Relaxed structures from a DFT study of the gas-phase abstraction Sc(N(CH3)2)3 + CH3 → Sc(CH3NCH2)(N(CH3)2)2 + CH4

They can include metastable forms and fragments. Learned potentials proposed many of the starting structures.

A free molecule (6 C, 17 H, 3 N and 1 Sc atoms, doublet), relaxed in ωB97X-D3(BJ):
27
pbc="F F F"
Sc 0.044 0.131 -0.172
C -0.547 2.307 -0.88
H -1.453 2.901 -1.054
H 0.151 2.225 -1.728
N -0.029 2.164 0.377
C -0.743 2.807 1.463
H -0.542 2.291 2.415
H -0.412 3.855 1.574
H -1.837 2.821 1.299
C -1.056 -2.557 1.055
H -1.109 -2.749 2.146
H -1.858 -3.162 0.582
H -0.09 -2.951 0.7
N -1.178 -1.151 0.745
C -2.427 -0.589 1.219
H -2.502 0.482 0.949
H -2.532 -0.655 2.322
H -3.311 -1.091 0.776
C 2.762 0.354 -1.453
H 2.944 0.406 -2.546
H 2.553 1.38 -1.101
H 3.714 0.035 -0.98
N 1.664 -0.532 -1.121
C 1.902 -1.891 -1.555
H 2.057 -1.959 -2.651
H 2.796 -2.337 -1.073
H 1.04 -2.535 -1.309

The reactants' complex (7 C, 21 H, 3 N and 1 Sc atoms, doublet), relaxed in ωB97X-D3(BJ):
32
pbc="F F F"
Sc -0.194 -0.792 0.024
C 2.771 0.107 -0.17
H 3.029 0.895 -0.906
H 3.593 0.072 0.57
H 2.743 -0.862 -0.693
N 1.508 0.37 0.475
C 1.476 1.637 1.159
H 2.246 1.678 1.954
H 1.678 2.482 0.47
H 0.495 1.798 1.63
C -0.653 1.992 -1.407
H 0.177 2.729 -1.382
H -1.254 2.119 -0.495
H -1.291 2.256 -2.273
N -0.167 0.641 -1.513
C 0.637 0.423 -2.69
H 1.512 1.104 -2.726
H 1.005 -0.615 -2.719
H 0.05 0.601 -3.612
C -2.297 0.524 1.976
H -2.194 0.507 3.082
H -3.383 0.599 1.756
H -1.831 1.46 1.622
N -1.687 -0.624 1.351
C -2.283 -1.867 1.8
H -3.367 -1.925 1.566
H -1.799 -2.731 1.309
H -2.179 -2.013 2.896
C 0.344 -2.843 -0.672
H -0.518 -3.362 -1.138
H 1.163 -2.873 -1.417
H 0.669 -3.486 0.17
